Calculated properties

Crystal	Symmetry	Case	Theory	Remark	Result
Al(CH3CH(CH2)CH3) adsorbed on Al-terminated γ-TiAl(110)	-	-	rev-vdW-DF2	-	net Bader charge of the adsorbate -0.13 e; work function shift on adsorption at 1 adsorbate per 1.37 nm² -0.22 eV; maximum harmonic vibrational wavenumber of the adsorbate 3001 cm^-1
amorphous SiO₂ surface with an OH density of 4.1 nm⁻²	-	reaction O-H* + SiH(NMe2)3 → O-Si(NMe2)3* + H2 (SiH(NMe2)3 = tris(dimethylamino)silane), surface cell area 1.45 nm²	rev-vdW-DF2//r2SCAN+rVV10	r2SCAN+rVV10 missed its lab check on barriers; one patch of a glass that a learned potential made; the slab has a lower form	activation energy Ea referenced to the adsorbed state 1.42 eV; transition-state energy referenced to the reactants at infinite separation 0.22 eV
polar o-ZrO₂ with 6.25% of the cations replaced by Si	-	(001)-oriented film, ε = -2% (biaxial), one Zr₃₀Si₂O₆₄ special quasirandom structure, monodomain, x1 along the long cell axis, x3 along P referenced to fluorite	r2SCAN	not checked against measurements	e31 -1.15 C/m2; e32 -1.75 C/m2; e15 -0.19 C/m2; e24 1.01 C/m2
gas-phase reaction Sc(NHMe)3 → Sc(NHMe)2 + NHMe	-	-	ωB97M-V//PBE0-D3(BJ)	not checked against measurements	bond dissociation enthalpy at 298 K 389.9 kJ/mol; reaction Gibbs energy, ΔrG, at T = 298 K and p = 1 bar 340 kJ/mol; reaction Gibbs energy, ΔrG, at T = 500 K and p = 1 bar 304 kJ/mol; reaction Gibbs energy, ΔrG, at T = 700 K and p = 1 bar 269 kJ/mol
BN	F-43m	Ni at the B position, charge q = 0, 2S = 3	PBEsol (partly with r2SCAN force constants) + T-matrix and Boltzmann transport	the same calculation in r2SCAN missed its lab check; leaves out scattering by the defect's spin or reorientation; from a small supercell, whose images affect the defect strongly	lattice contribution to the thermal conductivity at 300 K with 1 × 10¹⁷ defects per cm³ 864 W m⁻¹ K⁻¹; κ_lat(300 K) at a defect concentration of 1×10¹⁸ cm⁻³ 834 W m⁻¹ K⁻¹; lattice thermal conductivity (LTC) with 1 × 10^19 defects/cm^3 at T = 300 K 696 W m⁻¹ K⁻¹; κL at 300 K with 1 × 10²⁰ defects/cm³ 373 W m⁻¹ K⁻¹; phonon heat conductivity for 1 × 10²¹ defects per cubic centimeter at 300 K 118 W m⁻¹ K⁻¹
CH₃CH(CH₃)CH₂CH(CH₃)CH₃ adsorbed on the Ru (10-11) facet	-	-	rev-vdW-DF2	-	ΔZPVE on adsorption -0.05 eV; net Bader charge of the adsorbate 0.02 e; work function shift on adsorption at 1 adsorbate per 0.93 nm² -1.10 eV; maximum harmonic vibrational wavenumber of the adsorbate 3013 cm^-1
tetragonal PbTi₀.₆₆₇Hf₀.₃₃₃O₃ with a 180° domain wall parallel to (100)	-	single random configuration of 180 sites	PBEsol on r2SCAN+rVV10 geometries	not checked against measurements; the walls aren't all flat	domain wall energy density 116 mJ/m²
one Mo adatom on Mo(110) with substitutional Sb at x = 0.25 in the first atomic layer	-	-	RPBE	the same calculation in r2SCAN+rVV10 missed its lab check on metal adatoms; the added element's arrangement is assumed	atomic adsorption energy with respect to the isolated atom (negative means binding) -3.660 eV